Simulation summary

* In [R-3m], neutral B interstitial, 27-atom cell, from the pure elements: DFT-LDA E_form 2.07 eV
* TiO2 (anatase): r²SCAN bulk modulus B 199 GPa; vs experiment: bulk modulus = 190 GPa (anatase, 298 K, isothermal)
* AgAuS [Cmcm]: PET-OMat-S+D3(BJ) (machine-learned potential) enthalpy of formation 0.01 eV atom⁻¹
* rhombohedral ordered Mg0.5Zn0.5O [R-3m], (11-20)-oriented surface, t_film = 6.0 Å: SevenNet-l3i5+D3(BJ) (machine-learned potential) surface energy per unit area 2.07 J/m2
* NiAl5 [C2/m], Ge substituting for Al (site 1 of 3), under +4.5% of biaxial strain in the (001) plane ({111} on the underlying cubic axes), 20% Ge: GGA-PBEsol average DOS within approximately ±0.4 eV of the Fermi level 0.427 states/eV per atom
* cubic ordered ZnTe0.25S0.75 [P-43m]: r²SCAN computed VBM–CBM gap 1.72 eV
* monoclinic GaAl6P7 [Cm], Hg substitutional on Al (HgAl) (site 3 of 6), substitution level 1/18: LAK (remark: doubtful: it includes the strain energy of another functional's geometry) substitutional energy 3.55 eV
* L12 NbCo3, (111)-oriented surface, t_film = 8.3 Å: vdW-DF-cx electron work function 4.59 eV
* trigonal ordered Al0.75In0.25GaO3 [P-3m1]: GGA-PBE conduction-band effective mass 0.30 m0
* BaPtP [P213], Se substituting for P, 1 in 16: DFT-LDA substitutional energy 0.18 eV
* NiAgAl2 [C2/m], (010) surface, 7.1 Å film: vdW-DF (remark: doubtful: it includes the strain energy of another functional's geometry) surface energy per unit area 1.16 J/m2
* chalcopyrite AgInS2, neutral In-on-Ag antisite (InAg), 32-atom supercell: r²SCAN total spin magnetic moment of the cell 0.001 μB, maximum spin magnetic moment on a single atom 0.000 μB
* orthorhombic ordered Sn0.5Si0.5O2 [C2221], (110)-oriented surface, t_film = 15.3 Å: HSE electron affinity (EA) 5.29 eV
* rhombohedral ordered Cd0.4Zn0.6S [R3m], (11-20)-oriented surface, t_film = 5.9 Å: GGA-PBEsol ionization potential (IP) 6.11 eV
* monoclinic ordered Ta0.5Nb1.5PN [Pm]: PET-OMat-S (machine-learned potential) isotropic shear modulus μ (Hill approximation) 100.0 GPa, E_Hill 258.9 GPa, maximum zone-centre vibrational frequency of the computational cell 601.0 cm-1, νH 0.294, longitudinal wave velocity of the polycrystalline aggregate 6.433 km/s, transverse wave speed cT in a polycrystalline solid 3.474 km/s
* hexagonal Ag2O [P-3m1], Hg substituting for Ag, 1 in 18: DFT-LDA (remark: doubtful: it includes the strain energy of another functional's geometry) substitutional energy -0.93 eV
* monoclinic Ge2Sb2Te5 [Cm], (010)-oriented surface, t_film = 12.0 Å: optB88-vdW electron affinity (EA) 4.09 eV
* trigonal Sn2SbGaTe5 [P3m1]: optB86b-vdW average DOS within approximately ±0.4 eV of the Fermi level 0.423 states/eV per atom
* ilmenite-type KSbO3, (11-20)-oriented surface, t_film = 5.5 Å: r²SCAN ionization potential (IP) 6.43 eV
* orthorhombic HfPtS2Se2 [Imm2]: HSE06+D3(BJ)-ATM computed smallest direct gap 1.328 eV
* dhcp Co: DFT-LDA average DOS within approximately ±0.2 eV of the Fermi level 0.984 states/eV per atom, Fermi-surface average of vF 3.046 10⁵ m/s, spin polarization near the Fermi level -64.47 %, maximum spin magnetic moment on a single atom 1.593 μB; vs experiment: Co (phase not stated): ordered moment = 1.71 μB (for Co, net of 3d and 4s parts, neutron diffraction)
* trigonal ordered Mo0.5W0.5S1.5Se0.5 [P3m1], neutral S vacancy (VS) (site 4 of 6), 36-atom supercell, referenced to the pure elements: PBE+D3(BJ) E_form 3.32 eV
* GeSc2SeTe3, neutral Te vacancy (VTe) (site 2 of 3) in a sheet, 28-atom supercell, referenced to the pure elements: MACE-MPA-0 (machine-learned potential) E_form 3.24 eV
* Ge5Si2C5 [Pm], neutral C-on-Si antisite (3-fold site), 24-atom cell: GGA-PBEsol average DOS within approximately ±0.4 eV of the Fermi level 0.137 states/eV per atom